Calculated properties

At the rev-vdW-DF2 level, TiF$_2$/Al-terminated Al$_3$Ti(110) with an C precoverage of 10.7 nm⁻² (slab area 1.4 × 10⁻¹⁴ cm² per cell) (remark: the surface itself rearranges; the layer rearranges into a lower form than its reference; an adsorbed state may be short-lived; the layer has a lower arrangement that the search missed; may include a further rebuilding of the surface) shows a shortest Ti–Al bond length between adsorbate and surface of 2.45 Å, a shortest Ti_ads–Ti_surf distance of 2.92 Å, a shortest F–Al bond length between adsorbate and surface of 1.79 Å and a longest titanium-fluorine bond length in the adsorbate of 2.11 Å.